First-principles data

crystal; symmetry; system; method; result
wurtzite GaAs; P63mc; -0.75% uniaxial strain along [0001]; MACE-MPA-0+D3(BJ) (machine-learned potential); lowest zone-center optical phonon frequency (negative if imaginary) 67.91 cm⁻¹
TiPtSi2; #31; -; GGA-PBEsol; volume per atom 14.1 Å³ per atom